Sc$_2$RuAl$_3$ in #194 / r²SCAN / occupation n_3d per Sc atom 1.8 / occupied Sc 3d band centre relative to E$_F$ -1.71 eV / occupation n_4d per Ru atom 7.6 / occupied Ru 4d band centre relative to E$_F$ -2.20 eV / occupation n_3p per Al atom 2.4 / occupied Al 3p band centre relative to E$_F$ -3.11 eV
C$_7$H$_{11}$NO$_4$S in #2 / r2SCAN+rVV10 / occupation n_2p per N atom 4.0 / barycentre of the filled part of the N 2p band referenced to the valence band edge E$_v$ -7.09 eV / occupation n_3p per S atom 1.4 / barycentre of the filled part of the S 3p band referenced to the valence band edge E$_v$ -6.30 eV
BaAc2TiN4 in Cmcm / r²SCAN / occupation n_3d per Ti atom 2.4 / barycentre of the filled part of the Ti 3d band referenced to the valence band edge E$_v$ -2.29 eV / occupation n_2p per N atom 4.1 / barycentre of the filled part of the N 2p band referenced to the valence band edge E$_v$ -1.67 eV
SrAgMgF$_6$ in #102 / r²SCAN / occupation n_4d per Ag atom 9.3 / barycentre of the filled part of the Ag 4d band referenced to the valence band edge E$_v$ -2.38 eV / occupation n_2p per F atom 5.8 / barycentre of the filled part of the F 2p band referenced to the valence band edge E$_v$ -2.69 eV
KAgPO4 in Pna21 / r²SCAN / occupation n_2p per O atom 5.0 / barycentre of the filled part of the O 2p band referenced to the valence band edge E$_v$ -3.25 eV
Cs$_8$PI$_5$ in #82 / r2SCAN+rVV10 / occupation n_5p per Cs atom 6.0 / barycentre of the filled part of the Cs 5p band referenced to the valence band edge E$_v$ -10.12 eV / occupation n_3p per P atom 4.9 / barycentre of the filled part of the P 3p band referenced to the valence band edge E$_v$ -0.06 eV / occupation n_5p per I atom 5.7 / barycentre of the filled part of the I 5p band referenced to the valence band edge E$_v$ -3.88 eV
BaCuTiS3 in Cmcm / r²SCAN / occupation n_5p per Ba atom 6.0 / barycentre of the filled part of the Ba 5p band referenced to the valence band edge E$_v$ -13.47 eV / occupation n_3d per Cu atom 9.7 / barycentre of the filled part of the Cu 3d band referenced to the valence band edge E$_v$ -2.87 eV / occupation n_3d per Ti atom 2.7 / barycentre of the filled part of the Ti 3d band referenced to the valence band edge E$_v$ -2.46 eV
Co$_2$P$_2$O$_7$·2H$_2$O in #14 / r2SCAN+U / occupation n_2p per O atom 5.1 / barycentre of the filled part of the O 2p band referenced to the valence band edge E$_v$ -3.92 eV
Na2PdRh2Se6 in C2/m / r²SCAN / occupation n_4d per Pd atom 8.7 / barycentre of the filled part of the Pd 4d band referenced to the valence band edge E$_v$ -3.72 eV / occupation n_4d per Rh atom 7.9 / barycentre of the filled part of the Rh 4d band referenced to the valence band edge E$_v$ -2.24 eV / occupation n_4p per Se atom 4.5 / barycentre of the filled part of the Se 4p band referenced to the valence band edge E$_v$ -2.92 eV
NiMn$_5$S$_8$ in #216 / r²SCAN / occupation n_3d per Ni atom 8.6 / occupied Ni 3d band centre relative to E$_F$ -2.24 eV / occupation n_3d per Mn atom 5.3 / occupied Mn 3d band centre relative to E$_F$ -3.37 eV / occupation n_3p per S atom 4.8 / occupied S 3p band centre relative to E$_F$ -3.77 eV
C$_{25}$H$_{32}$N$_2$O$_7$ in #1 / r2SCAN+rVV10 / occupation n_2p per C atom 2.7 / barycentre of the filled part of the C 2p band referenced to the valence band edge E$_v$ -4.68 eV / occupation n_1s per H atom 0.7 / barycentre of the filled part of the H 1s band referenced to the valence band edge E$_v$ -4.86 eV / occupation n_2p per O atom 4.5 / barycentre of the filled part of the O 2p band referenced to the valence band edge E$_v$ -3.62 eV
Cu$_2$NiPaO$_6$ in #15 / r2SCAN+U / occupation n_5f per Pa atom 1.4 / barycentre of the filled part of the Pa 5f band referenced to the valence band edge E$_v$ -2.48 eV / occupation n_2p per O atom 4.9 / barycentre of the filled part of the O 2p band referenced to the valence band edge E$_v$ -3.06 eV
Tl$_5$Ag$_3$(P$_2$S$_6$)$_2$ in #15 / r2SCAN+rVV10 / occupation n_6s per Tl atom 1.9 / barycentre of the filled part of the Tl 6s band referenced to the valence band edge E$_v$ -4.27 eV / occupation n_6p per Tl atom 0.9 / occupation n_4d per Ag atom 9.8 / barycentre of the filled part of the Ag 4d band referenced to the valence band edge E$_v$ -3.31 eV / occupation n_3p per P atom 2.9
ScCu$_3$Si$_2$ in #71 / r²SCAN / occupation n_3d per Sc atom 2.0 / occupied Sc 3d band centre relative to E$_F$ -2.39 eV / occupation n_3d per Cu atom 9.7 / occupied Cu 3d band centre relative to E$_F$ -3.55 eV / occupation n_3p per Si atom 3.4 / occupied Si 3p band centre relative to E$_F$ -3.57 eV
Ca$_2$NiPt$_4$Sn$_3$ in #115 / r²SCAN / occupation n_5p per Sn atom 3.0 / occupied Sn 5p band centre relative to E$_F$ -3.71 eV
Sc$_3$HfCu$_2$ in #99 / r²SCAN / occupation n_3d per Sc atom 1.9 / occupied Sc 3d band centre relative to E$_F$ -1.25 eV / occupation n_5d per Hf atom 3.2 / occupied Hf 5d band centre relative to E$_F$ -1.50 eV / occupation n_3d per Cu atom 9.7 / occupied Cu 3d band centre relative to E$_F$ -3.34 eV
K$_5$NaO$_2$Cl$_2$ in #38 / r2SCAN+rVV10 / occupation n_3p per K atom 6.0 / barycentre of the filled part of the K 3p band referenced to the valence band edge E$_v$ -13.78 eV / occupation n_2p per O atom 5.4 / barycentre of the filled part of the O 2p band referenced to the valence band edge E$_v$ -0.51 eV / occupation n_3p per Cl atom 5.7 / barycentre of the filled part of the Cl 3p band referenced to the valence band edge E$_v$ -4.18 eV
C$_{13}$H$_{14}$BClN$_4$O$_4$ in #2 / r2SCAN+rVV10 / occupation n_2p per C atom 2.6 / barycentre of the filled part of the C 2p band referenced to the valence band edge E$_v$ -5.16 eV / occupation n_1s per H atom 0.6 / barycentre of the filled part of the H 1s band referenced to the valence band edge E$_v$ -5.99 eV / occupation n_2p per B atom 1.3 / barycentre of the filled part of the B 2p band referenced to the valence band edge E$_v$ -4.83 eV
Hf$_3$Bi$_2$Te$_2$ in #12 / r2SCAN+rVV10 / occupation n_5s per Te atom 1.7 / occupied Te 5s band centre relative to E$_F$ -11.86 eV / occupation n_5p per Te atom 4.4 / occupied Te 5p band centre relative to E$_F$ -3.51 eV
LaRhPdSnSb in #129 / r²SCAN / occupation n_5d per La atom 2.1 / occupied La 5d band centre relative to E$_F$ -2.24 eV / occupation n_4f per La atom 0.2 / occupied La 4f band centre relative to E$_F$ -1.68 eV / occupation n_4d per Rh atom 8.5 / occupied Rh 4d band centre relative to E$_F$ -2.44 eV
C$_4$H$_{14}$CaN$_2$O$_7$ in #2 / r2SCAN+rVV10 / occupation n_1s per H atom 0.5 / barycentre of the filled part of the H 1s band referenced to the valence band edge E$_v$ -5.82 eV
NaTlCa$_2$O$_4$ in #74 / r²SCAN / occupation n_6s per Tl atom 1.0 / barycentre of the filled part of the Tl 6s band referenced to the valence band edge E$_v$ -5.01 eV / occupation n_6p per Tl atom 0.8 / barycentre of the filled part of the Tl 6p band referenced to the valence band edge E$_v$ -2.34 eV / occupation n_2p per O atom 5.2 / barycentre of the filled part of the O 2p band referenced to the valence band edge E$_v$ -1.24 eV
C$_{11}$H$_{16}$ClN$_3$O$_6$S$_2$ in #2 / r2SCAN+rVV10 / occupation n_2p per C atom 2.7 / barycentre of the filled part of the C 2p band referenced to the valence band edge E$_v$ -5.59 eV / occupation n_1s per H atom 0.6 / barycentre of the filled part of the H 1s band referenced to the valence band edge E$_v$ -6.14 eV / occupation n_2p per O atom 4.7 / barycentre of the filled part of the O 2p band referenced to the valence band edge E$_v$ -4.00 eV
ScZr2Sn in Cmcm / r²SCAN / occupation n_5p per Sn atom 3.4 / occupied Sn 5p band centre relative to E$_F$ -2.22 eV